Relaxed structures from a DFT study of interstitial H near the interface of Al2SiO5 on GaN(0001)

They can include metastable forms and reference structures, such as a clean host or a free molecule. Learned potentials proposed many of the starting structures, and made any amorphous part.

A periodic cell (Al30Ga75H5N75O76Si15, charge -1), relaxed in r2SCAN:
276
Lattice="11.4785 0 0 -0.4415 11.47 0 0.5053 -0.5656 23.5528" pbc="T T T"
N 3.593 0.924 0.004
N 0.476 1.662 0.041
N 10.284 7.84 0.026
N 7.243 8.613 0.022
N 1 10.133 0.013
N 2.708 3.96 0.052
N 8.082 5.55 0.051
N 9.387 10.871 0.058
Ga 8.456 0.711 0.51
Ga 5.39 1.498 0.479
Ga 3.648 7.529 0.541
Ga 7.572 3.738 0.558
Ga 4.521 4.515 0.557
Ga 1.421 5.288 0.609
Ga 9.883 6.001 0.595
Ga 6.707 6.829 0.614
Ga 0.587 8.326 0.633
Ga 5.855 9.839 0.563
Ga 2.82 10.557 0.589
Ga 2.253 2.192 0.677
Ga 10.701 3.001 0.655
Ga 8.946 9.079 0.712
Ga -0.326 11.377 0.708
N 8.472 0.683 2.479
N 5.4 1.448 2.457
N 7.598 3.741 2.511
N 4.517 4.496 2.526
N 9.83 6.034 2.55
N 3.621 7.555 2.519
N 5.85 9.88 2.52
N 2.76 10.615 2.542
N 2.295 2.191 2.598
N 10.693 2.978 2.589
N 1.428 5.29 2.557
N 6.728 6.809 2.565
N 0.565 8.326 2.564
N 8.952 9.095 2.625
N -0.343 11.375 2.621
Ga 6.714 0.187 3.169
Ga 3.65 0.924 3.189
Ga 0.532 1.697 3.249
Ga 8.911 2.464 3.178
Ga 5.834 3.225 3.165
Ga 2.756 3.996 3.187
Ga 11.146 4.766 3.215
Ga 8.051 5.525 3.182
Ga 4.953 6.282 3.17
Ga 1.885 7.056 3.223
Ga 10.279 7.809 3.225
Ga 7.16 8.591 3.205
Ga 4.083 9.336 3.175
Ga 1.005 10.108 3.228
Ga 9.353 10.893 3.226
N 6.719 0.179 5.132
N 3.633 0.927 5.149
N 8.922 2.461 5.136
N 5.835 3.226 5.125
N 2.747 3.988 5.147
N 8.051 5.519 5.141
N 4.952 6.283 5.129
N 4.073 9.343 5.138
N 0.536 1.692 5.194
N 11.143 4.756 5.162
N 1.872 7.056 5.169
N 10.271 7.821 5.173
N 7.159 8.587 5.157
N 0.988 10.114 5.176
N 9.364 10.887 5.171
Ga 11.574 -0.096 5.831
Ga 8.481 0.686 5.799
Ga 5.391 1.451 5.784
Ga 2.31 2.206 5.806
Ga 10.683 2.973 5.795
Ga 7.598 3.734 5.779
Ga 4.513 4.504 5.777
Ga 1.432 5.268 5.795
Ga 9.817 6.033 5.786
Ga 6.712 6.793 5.772
Ga 3.646 7.56 5.793
Ga 0.558 8.335 5.825
Ga 8.928 9.095 5.795
Ga 5.829 9.863 5.788
Ga 2.755 10.614 5.813
N 5.375 1.459 7.744
N 7.596 3.732 7.747
N 4.503 4.505 7.741
N 9.824 6.037 7.739
N 6.705 6.79 7.731
N 3.645 7.555 7.746
N 11.561 -0.101 7.803
N 8.487 0.686 7.76
N 2.293 2.2 7.78
N 10.681 2.975 7.758
N 1.429 5.271 7.75
N 0.567 8.35 7.785
N 8.93 9.092 7.753
N 5.821 9.863 7.751
N 2.741 10.607 7.783
Ga 8.048 5.531 8.336
Ga 6.708 0.189 8.352
Ga 3.623 0.915 8.402
Ga 0.512 1.691 8.396
Ga 8.924 2.466 8.399
Ga 5.821 3.242 8.381
Ga 2.747 3.996 8.387
Ga 11.146 4.757 8.367
Ga 4.946 6.277 8.406
Ga 1.89 7.053 8.392
Ga 10.273 7.826 8.368
Ga 7.157 8.575 8.354
Ga 4.06 9.322 8.422
Ga 9.343 10.865 8.431
Ga 0.985 10.131 8.476
N 6.69 0.212 10.298
N 11.159 4.756 10.337
N 8.067 5.539 10.284
N 1.906 7.047 10.338
N 10.309 7.819 10.316
N 7.15 8.564 10.299
N 3.609 0.906 10.382
N 0.477 1.687 10.377
N 8.928 2.474 10.398
N 5.816 3.252 10.363
N 2.735 3.992 10.366
N 4.945 6.25 10.383
N 4.063 9.29 10.39
N 9.296 10.861 10.425
N 0.974 10.162 10.517
Ga 5.367 1.458 10.917
Ga 2.26 2.195 10.878
Ga 7.593 3.774 10.895
Ga 9.833 6.051 10.864
Ga 6.715 6.787 10.909
Ga 5.839 9.862 10.861
Ga 8.416 0.7 10.992
Ga 10.687 3.007 10.99
Ga 4.485 4.497 11.037
Ga 1.438 5.293 10.955
Ga 0.589 8.314 10.95
Ga 8.912 9.021 11.008
Ga 11.475 -0.072 11.06
Ga 3.648 7.516 11.123
Ga 2.808 10.586 11.12
H 8.993 8.707 12.503
O 6.016 10.245 12.627
O 7.654 4.099 12.737
O 6.895 6.605 12.734
O 5.278 1.629 12.821
O 2.152 2.123 12.758
O 9.872 5.834 12.758
O 1.016 8.153 12.777
O 11.03 0.398 12.943
O 8.211 0.94 12.918
O 11.044 3.199 12.927
O 4.159 4.126 12.922
O 1.24 5.443 12.878
O 3.624 7.09 12.925
O 3.334 10.444 12.904
H 7.723 3.417 13.424
Al 0.549 1.811 13.534
Al 11.176 4.879 13.485
Al 3.752 2.269 13.6
Al 8.277 5.658 13.552
Al 6.668 1.186 13.792
Al 2.179 6.681 13.782
Al 9.506 0.172 13.928
Si 6.467 9.947 14.093
O 8.121 10.049 14.106
Si 0.584 8.81 14.188
Si 4.278 4.758 14.441
Al 6.318 7.06 14.359
O 1.335 10.21 14.446
Si 2.858 10.815 14.376
O 10.521 8.884 14.457
O 3.38 0.915 14.663
O 8.107 7.113 14.737
O 5.564 5.585 14.847
O 5.883 8.658 14.807
O 6.986 2.443 14.924
O 8.73 4.574 14.897
Al 8.903 8.655 14.944
O 6.421 -0.199 14.974
O 4.051 3.256 15.139
O 2.969 5.533 15.103
O 1.186 7.553 15.11
O 0.728 1.73 15.213
O 11.217 5.271 15.272
O 9.629 0.785 15.504
O 3.592 10.321 15.836
Si 9.781 4.795 16.024
Si 6.645 2.486 16.478
Al 0.134 6.759 16.454
O 8.79 9.353 16.477
Al 5.611 -0.325 16.634
Al 1.067 0.811 16.571
O 5.289 1.536 16.747
Al 3.577 2.439 16.752
O 10.135 3.381 16.792
O 1.824 3.518 16.934
O 0.788 10.568 16.865
Al 9.49 1.486 17.044
Al 2.824 5.079 16.96
O 9.729 6.143 16.965
O 6.599 3.928 17.135
O 2.684 0.99 17.315
O 7.718 1.613 17.41
O 1.491 6.182 17.434
O 11.192 8.145 17.431
Al 2.672 10.656 17.4
Al 0.273 3.247 17.647
O 6.539 10.198 17.65
O 4.031 3.905 17.748
O 3.907 6.626 17.67
O 6.74 6.787 17.658
Si 8.162 9.774 17.847
O 11.333 1.403 17.863
Si 0.407 9.436 17.983
Al 8.441 6.751 18.231
O 2.047 9.078 18.212
O 4.23 10.855 18.201
O 9.319 -0.205 18.301
Si 5.359 6.922 18.468
Al 2.434 7.338 18.46
Al 5.601 4.107 18.559
O 8.382 8.48 18.809
O 11.324 4.113 19.086
O 9.189 2.528 19.194
O 8.825 5.29 19.233
O 5.019 8.344 19.172
Al 5.466 10.094 19.185
O 11.22 10.228 19.182
Al 10.748 0.199 19.254
Al 7.563 1.721 19.316
O 5.434 5.616 19.501
O 6.237 2.827 19.574
Si 9.765 4.049 19.58
O 7.061 0.084 19.917
O 2.059 6.958 20.053
O 10.685 0.921 20.904
O 5.351 10.023 21.049
O 7.728 2.003 21.25
O 10.114 3.735 21.201
O 9.379 7.34 21.248
O 1.737 -0.385 21.265
O 1.435 2.562 21.265
O 2.33 4.73 21.281
O 6.36 7.522 21.315
O 2.941 9.045 21.334
O 8.042 9.879 21.299
O 4.635 2.652 21.35
O 6.729 4.491 21.448
O 11.671 5.979 21.402
O 4.085 6.688 21.45
O 0.251 8.622 21.413
Si 6.272 2.949 21.473
Al 0.456 4.222 21.543
Al 5.703 5.889 21.49
Si 2.469 6.352 21.483
Si 6.749 10.813 21.453
Al 9.46 2.109 21.618
Al 4.619 8.454 21.556
Al 0.853 0.991 21.747
Al 7.932 8.166 21.684
Al 3.066 3.208 21.761
Si 10.862 7.301 21.82
Si 1.525 9.581 21.795
H 4.046 0.351 22.535
H 8.539 4.992 22.583
H 9.894 10.233 22.591
N 7.18 -0.33 23.218
N 2.322 6.521 23.327
N 6.334 2.69 23.362
N 9.469 1.926 23.463
N 11.693 4.157 23.477
N 5.487 5.719 23.493
N 4.635 8.736 23.486

A periodic cell (Al30Ga75H5N75O76Si15, charge +1), relaxed in r2SCAN:
276
Lattice="11.4785 0 0 -0.4415 11.47 0 0.5053 -0.5656 23.5528" pbc="T T T"
N 3.582 0.92 0.035
N 7.234 8.608 0.047
N 0.989 10.131 0.042
N 0.465 1.66 0.067
N 2.699 3.957 0.079
N 8.071 5.548 0.079
N 10.276 7.84 0.059
N 9.375 10.868 0.085
Ga 8.449 0.716 0.512
Ga 5.378 1.495 0.499
Ga 3.638 7.527 0.549
Ga 7.564 3.733 0.562
Ga 4.51 4.512 0.577
Ga 1.415 5.287 0.628
Ga 9.872 6 0.614
Ga 6.694 6.825 0.629
Ga 5.845 9.833 0.574
Ga 2.809 10.553 0.603
Ga 2.241 2.191 0.695
Ga 10.684 2.998 0.661
Ga 0.58 8.324 0.654
Ga 8.935 9.075 0.729
Ga -0.336 11.375 0.724
N 8.461 0.681 2.493
N 5.389 1.442 2.483
N 7.588 3.734 2.527
N 3.611 7.551 2.541
N 5.84 9.875 2.539
N 2.285 2.187 2.622
N 10.681 2.972 2.605
N 4.506 4.491 2.552
N 1.42 5.285 2.583
N 9.819 6.03 2.575
N 6.717 6.803 2.587
N 0.555 8.323 2.59
N 8.941 9.092 2.647
N 2.749 10.611 2.564
N -0.354 11.372 2.643
Ga 6.704 0.182 3.18
Ga 3.637 0.919 3.203
Ga 8.9 2.461 3.186
Ga 5.825 3.222 3.174
Ga 2.746 3.991 3.2
Ga 11.135 4.76 3.224
Ga 8.039 5.519 3.191
Ga 4.941 6.278 3.179
Ga 1.876 7.052 3.236
Ga 10.268 7.806 3.237
Ga 7.149 8.586 3.213
Ga 4.072 9.332 3.183
Ga 0.994 10.106 3.24
Ga 9.342 10.891 3.233
Ga 0.52 1.694 3.259
N 6.707 0.175 5.147
N 8.909 2.456 5.148
N 5.824 3.221 5.14
N 4.939 6.278 5.143
N 3.621 0.922 5.166
N 0.523 1.688 5.208
N 2.735 3.981 5.164
N 11.131 4.75 5.174
N 8.037 5.513 5.154
N 1.859 7.051 5.186
N 10.258 7.817 5.188
N 7.146 8.583 5.17
N 4.061 9.339 5.151
N 0.976 10.111 5.191
N 9.351 10.884 5.182
Ga 11.562 -0.1 5.834
Ga 8.468 0.683 5.806
Ga 5.38 1.447 5.793
Ga 2.298 2.201 5.814
Ga 10.671 2.969 5.801
Ga 7.586 3.728 5.787
Ga 4.502 4.499 5.785
Ga 1.42 5.261 5.801
Ga 9.804 6.027 5.791
Ga 6.7 6.787 5.779
Ga 3.634 7.554 5.801
Ga 0.546 8.331 5.832
Ga 8.915 9.09 5.798
Ga 5.818 9.857 5.795
Ga 2.743 10.607 5.82
N 4.493 4.496 7.749
N 9.811 6.027 7.741
N 6.694 6.781 7.736
N 11.55 -0.108 7.805
N 8.474 0.68 7.765
N 5.364 1.452 7.751
N 2.283 2.193 7.788
N 10.669 2.967 7.762
N 7.585 3.722 7.755
N 1.418 5.262 7.755
N 3.634 7.545 7.753
N 0.556 8.344 7.79
N 8.918 9.085 7.755
N 5.81 9.856 7.756
N 2.73 10.6 7.79
Ga 8.036 5.523 8.343
Ga 6.695 0.18 8.357
Ga 3.613 0.908 8.407
Ga 0.5 1.686 8.396
Ga 8.912 2.46 8.406
Ga 5.809 3.235 8.39
Ga 2.736 3.992 8.394
Ga 11.134 4.751 8.371
Ga 4.936 6.269 8.415
Ga 1.877 7.044 8.396
Ga 10.26 7.816 8.367
Ga 7.144 8.566 8.36
Ga 4.05 9.312 8.425
Ga 9.33 10.859 8.428
Ga 0.973 10.124 8.475
N 6.676 0.202 10.298
N 11.146 4.747 10.333
N 8.055 5.527 10.285
N 1.887 7.038 10.334
N 10.292 7.809 10.308
N 7.135 8.556 10.301
N 3.597 0.9 10.381
N 0.468 1.683 10.368
N 8.916 2.466 10.399
N 5.803 3.242 10.366
N 2.722 3.987 10.368
N 4.933 6.241 10.386
N 4.047 9.282 10.387
N 9.283 10.856 10.41
N 0.957 10.157 10.505
Ga 5.357 1.446 10.928
Ga 2.25 2.191 10.881
Ga 7.58 3.766 10.908
Ga 9.821 6.042 10.871
Ga 6.705 6.777 10.921
Ga 5.823 9.851 10.87
Ga 11.461 -0.076 11.044
Ga 8.402 0.688 10.992
Ga 10.677 3 10.993
Ga 1.421 5.286 10.964
Ga 0.569 8.305 10.951
Ga 8.899 9.015 11.004
Ga 4.473 4.49 11.05
Ga 3.628 7.507 11.125
Ga 2.793 10.577 11.121
H 9.025 8.728 12.496
O 5.997 10.23 12.629
O 2.148 2.097 12.75
O 7.633 4.084 12.745
O 6.894 6.598 12.737
O 5.282 1.614 12.823
O 9.861 5.81 12.752
O 0.984 8.151 12.76
O 11.032 0.374 12.912
O 8.21 0.91 12.904
O 11.04 3.176 12.91
O 4.149 4.106 12.921
O 1.22 5.423 12.875
O 3.596 7.069 12.912
O 3.31 10.43 12.893
H 7.677 3.41 13.444
Al 0.544 1.788 13.532
Al 11.157 4.855 13.501
Al 3.747 2.241 13.606
Al 8.271 5.639 13.563
Al 6.673 1.167 13.803
Al 2.172 6.643 13.797
Al 9.506 0.125 13.907
Si 6.456 9.923 14.094
O 8.111 10.013 14.092
Si 0.567 8.789 14.184
Si 4.276 4.73 14.448
Al 6.315 7.04 14.372
O 1.329 10.18 14.449
Si 2.848 10.789 14.377
O 10.505 8.876 14.454
O 3.372 0.888 14.656
O 8.102 7.086 14.745
O 5.566 5.556 14.837
O 5.868 8.636 14.803
O 7.002 2.425 14.931
O 8.75 4.545 14.889
O 6.423 -0.219 14.976
Al 8.893 8.631 14.958
O 4.049 3.228 15.139
O 2.967 5.508 15.106
O 1.168 7.523 15.092
O 0.719 1.714 15.207
O 11.214 5.244 15.283
O 9.628 0.754 15.473
O 3.59 10.303 15.833
Si 9.777 4.771 16.041
Si 6.668 2.479 16.491
Al 0.124 6.745 16.46
O 8.762 9.334 16.482
Al 5.609 -0.344 16.64
Al 1.08 0.824 16.582
O 5.314 1.523 16.757
Al 3.601 2.427 16.77
O 10.121 3.362 16.826
O 0.788 10.578 16.871
Al 9.506 1.432 17.018
O 1.808 3.505 16.965
Al 2.812 5.064 16.977
O 9.721 6.125 16.974
O 6.606 3.922 17.143
O 2.7 0.985 17.317
O 7.755 1.631 17.435
O 1.484 6.176 17.439
O 11.182 8.15 17.409
Al 2.669 10.644 17.401
Al 0.258 3.246 17.689
O 4.037 3.901 17.748
O 3.902 6.621 17.684
O 6.729 6.784 17.675
O 6.534 10.194 17.664
O 11.323 1.396 17.874
Si 8.155 9.764 17.858
Si 0.401 9.433 17.977
Al 8.432 6.748 18.241
O 2.04 9.068 18.206
O 4.226 10.84 18.204
O 9.328 -0.215 18.292
Si 5.349 6.919 18.489
Al 2.427 7.333 18.466
Al 5.605 4.106 18.567
O 8.38 8.476 18.828
O 11.311 4.112 19.129
O 5.013 8.337 19.207
Al 5.459 10.09 19.2
O 11.223 10.213 19.191
Al 10.749 0.181 19.267
Al 7.55 1.717 19.338
O 9.17 2.534 19.334
O 8.815 5.302 19.26
O 5.426 5.611 19.522
O 6.223 2.824 19.593
Si 9.754 4.07 19.631
O 7.071 0.068 19.93
O 2.059 6.959 20.063
O 10.68 0.912 20.918
O 5.343 10.026 21.074
O 1.733 -0.382 21.296
O 7.681 1.967 21.302
O 1.421 2.562 21.301
O 10.11 3.774 21.257
O 2.327 4.725 21.308
O 9.376 7.319 21.285
O 6.35 7.514 21.345
O 8.038 9.873 21.337
O 4.622 2.621 21.384
O 0.234 8.634 21.446
O 2.929 9.04 21.365
Si 6.252 2.934 21.496
O 6.706 4.477 21.48
Al 5.685 5.881 21.498
O 0.237 6 21.453
Si 2.442 6.35 21.498
O 4.066 6.683 21.483
Si 6.745 10.809 21.473
Al 9.437 2.123 21.581
Al 0.454 4.224 21.571
Al 4.61 8.448 21.564
Al 7.926 8.155 21.7
Al 0.837 0.989 21.766
Al 3.058 3.202 21.784
Si 1.515 9.583 21.818
Si 10.862 7.306 21.85
H 4.035 0.35 22.567
H 8.535 4.993 22.611
H 9.884 10.227 22.618
N 7.17 -0.34 23.251
N 6.319 2.686 23.402
N 2.316 6.517 23.364
N 9.458 1.927 23.456
N 11.686 4.16 23.511
N 5.476 5.714 23.523
N 4.625 8.736 23.509

A periodic cell (Al30Ga75H5N75O76Si15, charge +1), relaxed in r2SCAN:
276
Lattice="11.4785 0 0 -0.4415 11.47 0 0.5053 -0.5656 23.5528" pbc="T T T"
N 3.583 0.922 0.03
N 7.232 8.606 0.043
N 0.991 10.136 0.038
N 0.465 1.663 0.064
N 2.694 3.962 0.086
N 8.071 5.551 0.079
N 10.279 7.844 0.064
N 9.378 10.87 0.08
Ga 8.453 0.719 0.505
Ga 5.379 1.49 0.499
Ga 3.636 7.534 0.541
Ga 7.566 3.733 0.554
Ga 4.504 4.515 0.583
Ga 1.413 5.29 0.633
Ga 9.874 6.002 0.608
Ga 6.695 6.826 0.626
Ga 5.843 9.832 0.563
Ga 2.813 10.554 0.59
Ga 2.241 2.191 0.69
Ga 10.683 3.002 0.652
Ga 0.58 8.331 0.655
Ga 8.932 9.078 0.72
Ga -0.335 11.377 0.718
N 8.464 0.684 2.486
N 5.39 1.443 2.48
N 7.591 3.738 2.52
N 3.612 7.56 2.535
N 5.841 9.879 2.529
N 2.288 2.189 2.616
N 10.685 2.976 2.599
N 4.505 4.497 2.553
N 1.422 5.291 2.584
N 9.822 6.036 2.569
N 6.718 6.809 2.583
N 0.558 8.331 2.589
N 8.942 9.097 2.637
N 2.753 10.616 2.554
N -0.349 11.376 2.637
Ga 6.707 0.184 3.167
Ga 3.639 0.921 3.194
Ga 0.525 1.698 3.249
Ga 8.904 2.465 3.171
Ga 5.825 3.226 3.159
Ga 2.746 3.994 3.191
Ga 11.137 4.765 3.211
Ga 8.041 5.525 3.176
Ga 4.941 6.286 3.169
Ga 1.88 7.06 3.227
Ga 10.27 7.814 3.224
Ga 7.15 8.593 3.199
Ga 4.074 9.338 3.174
Ga 1.001 10.113 3.232
Ga 9.346 10.895 3.219
N 6.71 0.18 5.132
N 8.915 2.461 5.134
N 5.823 3.227 5.122
N 8.04 5.524 5.137
N 4.939 6.288 5.132
N 4.065 9.349 5.143
N 3.625 0.929 5.158
N 0.533 1.693 5.202
N 2.738 3.985 5.153
N 11.137 4.756 5.162
N 1.864 7.06 5.175
N 10.263 7.829 5.175
N 7.149 8.594 5.154
N 0.985 10.12 5.183
N 9.359 10.89 5.167
Ga 11.567 -0.096 5.818
Ga 8.473 0.684 5.781
Ga 5.385 1.453 5.776
Ga 2.309 2.208 5.806
Ga 10.679 2.974 5.778
Ga 7.586 3.737 5.751
Ga 4.503 4.508 5.765
Ga 1.429 5.27 5.78
Ga 9.809 6.037 5.762
Ga 6.7 6.801 5.756
Ga 3.636 7.566 5.79
Ga 0.553 8.339 5.815
Ga 8.916 9.099 5.781
Ga 5.822 9.864 5.782
Ga 2.751 10.617 5.815
N 8.483 0.679 7.737
N 5.372 1.461 7.732
N 10.683 2.972 7.746
N 7.581 3.733 7.711
N 4.49 4.508 7.725
N 1.43 5.273 7.733
N 9.82 6.04 7.711
N 6.694 6.8 7.711
N 3.633 7.56 7.741
N 8.918 9.098 7.738
N 5.816 9.867 7.742
N 11.559 -0.103 7.793
N 2.302 2.204 7.788
N 0.566 8.355 7.773
N 2.743 10.615 7.788
Ga 6.704 0.191 8.34
Ga 8.903 2.466 8.335
Ga 11.149 4.769 8.319
Ga 8.036 5.534 8.286
Ga 10.266 7.834 8.331
Ga 3.635 0.918 8.412
Ga 0.523 1.685 8.361
Ga 5.806 3.248 8.358
Ga 2.741 4.01 8.392
Ga 4.935 6.279 8.385
Ga 1.879 7.051 8.385
Ga 7.146 8.58 8.351
Ga 4.064 9.322 8.419
Ga 9.338 10.865 8.414
Ga 0.987 10.132 8.46
N 8.059 5.546 10.216
N 6.699 0.224 10.271
N 8.908 2.48 10.315
N 5.798 3.267 10.317
N 11.158 4.758 10.293
N 4.928 6.255 10.345
N 1.875 7.037 10.326
N 10.298 7.828 10.263
N 7.139 8.57 10.297
N 3.628 0.913 10.401
N 0.495 1.686 10.356
N 2.719 4.014 10.373
N 4.065 9.288 10.377
N 9.301 10.861 10.406
N 0.975 10.171 10.487
Ga 10.67 3.001 10.777
Ga 7.576 3.804 10.841
Ga 9.819 6.062 10.791
Ga 5.399 1.466 10.938
Ga 2.281 2.211 10.873
Ga 6.703 6.781 10.867
Ga 0.566 8.319 10.922
Ga 5.836 9.877 10.899
Ga 11.479 -0.077 11.037
Ga 8.424 0.7 10.963
Ga 4.483 4.515 11.044
Ga 1.404 5.297 11
Ga 8.905 9.014 10.996
Ga 3.625 7.51 11.093
Ga 2.814 10.576 11.115
H 9.06 8.665 12.477
O 9.782 5.786 12.626
O 6.069 10.362 12.602
O 2.186 2.151 12.745
O 7.619 3.827 12.707
O 6.821 6.397 12.656
O 0.935 8.162 12.73
O 5.466 1.818 12.81
O 11.093 0.368 12.918
O 8.394 1.113 12.852
O 4.151 4.141 12.925
O 1.087 5.401 12.928
O 3.552 6.997 12.856
O 3.327 10.363 12.877
O 10.945 3.133 13.024
H 10.058 2.845 13.321
Al 7.11 2.259 13.423
Al 8.21 5.46 13.449
Al 0.674 1.687 13.565
Al 3.861 2.258 13.591
Al 10.977 4.96 13.634
Al 2.159 6.6 13.785
Al 9.505 0.136 13.901
O 8.171 10.045 14.024
Si 6.476 10.061 14.095
Si 0.58 8.829 14.153
Al 6.337 7.021 14.267
O 1.301 10.251 14.388
Si 2.872 10.781 14.352
Si 4.276 4.745 14.462
O 10.533 8.767 14.528
O 3.432 0.884 14.571
O 9.201 4.476 14.632
O 8.116 6.974 14.608
O 5.947 8.635 14.607
O 5.571 5.569 14.844
Al 8.856 8.569 14.88
O 6.513 -0.279 15.149
O 7.194 2.502 15.088
O 4.09 3.231 15.143
O 2.954 5.496 15.117
O 1.319 7.626 15.063
O 0.79 1.746 15.23
O 11.267 5.434 15.404
O 9.735 0.771 15.455
O 3.552 10.287 15.817
Si 9.809 4.825 16.077
Al 0.324 6.869 16.39
O 8.62 9.225 16.423
Al 5.64 -0.37 16.642
Al 1.079 0.85 16.618
Si 6.71 2.458 16.579
O 5.339 1.532 16.801
Al 3.663 2.416 16.775
O 10.14 3.419 16.85
O 0.772 10.592 16.871
Al 9.498 1.301 17.037
O 1.779 3.538 17.025
Al 2.811 5.059 17.018
O 9.416 6.088 16.957
O 6.646 3.907 17.235
O 2.719 0.991 17.294
O 11.164 8.151 17.362
Al 2.67 10.643 17.377
O 7.787 1.597 17.522
O 1.525 6.224 17.471
Al 11.71 3.271 17.742
O 3.905 6.609 17.709
O 6.672 6.802 17.749
O 4.048 3.895 17.753
Si 8.137 9.681 17.84
O 6.529 10.125 17.754
O 11.303 1.397 17.899
Si 0.393 9.426 17.961
O 9.374 -0.291 18.224
O 2.03 9.069 18.187
O 4.223 10.82 18.194
Al 8.366 6.709 18.282
Al 2.471 7.363 18.508
Al 5.596 4.1 18.612
Si 5.306 6.909 18.559
O 8.42 8.439 18.843
O 11.297 4.125 19.197
Al 5.438 10.077 19.223
O 11.23 10.177 19.198
Al 10.743 0.135 19.279
O 4.913 8.319 19.289
Al 7.541 1.725 19.395
O 9.16 2.54 19.439
O 8.785 5.309 19.35
O 6.198 2.809 19.635
O 5.379 5.59 19.575
Si 9.735 4.089 19.696
O 7.095 0.071 19.953
O 2.062 6.977 20.087
O 10.67 0.89 20.918
O 5.353 10.028 21.084
O 1.724 -0.375 21.29
O 7.658 1.958 21.346
O 1.411 2.563 21.302
O 10.106 3.792 21.315
O 2.329 4.722 21.307
O 9.385 7.309 21.3
O 6.354 7.498 21.334
O 8.046 9.862 21.343
O 4.605 2.594 21.414
O 2.932 9.068 21.359
Si 6.233 2.923 21.527
O 6.688 4.466 21.505
Al 5.672 5.873 21.524
O 0.265 6.011 21.473
Si 2.425 6.346 21.517
O 4.054 6.683 21.515
Al 4.603 8.443 21.534
O 0.233 8.641 21.451
Si 6.758 10.806 21.481
Al 9.428 2.126 21.564
Al 0.452 4.226 21.566
Al 7.928 8.143 21.695
Al 0.826 0.99 21.765
Al 3.047 3.197 21.792
Si 1.515 9.592 21.815
Si 10.87 7.311 21.858
H 4.04 0.359 22.562
H 8.537 4.997 22.611
H 9.886 10.229 22.614
N 7.175 -0.343 23.256
N 9.46 1.926 23.448
N 6.31 2.687 23.422
N 2.311 6.518 23.377
N 11.69 4.164 23.515
N 5.474 5.715 23.535
N 4.626 8.737 23.496
